Calculated properties

PdNiAlBi intermetallic in Pmn21, (100) surface, thickness t = 8.3 Å; PBE; surface energy σ: 0.93 J/m²
ZnSiN2 in P3m1, (11-20) surface, 6.1 Å film; MACE-MPA-0+D3(BJ) (machine-learned potential); surface energy σ: 1.45 J/m²
As2 Ga2 In4 P3 Sb1 in Cm; r²SCAN (remark: doubtful: it includes the strain energy of another functional's geometry); energy relative to the composition-weighted average of In4Ga2P3Sb3 and In4Ga2P3As3 in their Cm forms: 12.71 meV per atom
S1 Se2 Zn3 in Cmc21, (100) surface, thickness t = 11.7 Å; PBEsol; computed electronic band gap: 2.10 eV
Lu2IrAgBi2 intermetallic in R3m; SCAN; DOS near EF (about ±0.4 eV): 0.131 states/eV per atom
O5 S3 W4 in Cm, 2D sheet, 2L; r2SCAN+rVV10; hole effective mass mh* harmonically averaged over directions: 0.816 mₑ
platinum indium antimonide (Pt4InSb) in C2/m; PBEsol; shortest nearest-neighbor distance: 2.662 Å
cesium potassium bromide (CsKBr2) in R-3m, (11-20) surface, thickness t = 7.5 Å; PW91; computed electronic band gap: 3.49 eV
As3 Hf2 Si1 in P-4m2, Ge dopant on an As site (Ge_As) (8-fold site), 1/12 substitution; PET-OMAD-S (machine-learned potential); energy of substitution: 0.32 eV
C1 Hf1 N1 Nb1 in R3m, O dopant on a C site (O_C), 1/7 substitution; AM05; DOS near EF (about ±0.4 eV): 0.347 states/eV per atom
Zr4PtZn in C2/m, (100) surface, 10.9 Å film; LDA; WF: 3.26 eV
t-HfO2, (100) surface, thickness t = 8.9 Å; r²SCAN; surface energy σ: 1.75 J/m²
Mg5Hg3 intermetallic in P63/mcm, neutral Hg-on-Mg antisite (Hg_Mg) (8-fold site), 32-atom simulation cell; PW91; DOS near EF (about ±0.4 eV): 0.303 states/eV per atom
Al2 As2 Ga1 P1 in I-4m2, (100) surface, thickness t = 6.0 Å; MACE-MPA-0 (machine-learned potential); surface energy σ: 0.66 J/m²
Mo6SnS8 Chevrel phase, neutral interstitial H (H_i), 30-atom supercell, elemental reference states; vdW-DF-C09 (remark: doubtful: it includes the strain energy of another functional's geometry); formation energy E_f: 0.33 eV
Pd6InPb in P4/mmm; PBE; computed electronic band gap: 0.00 eV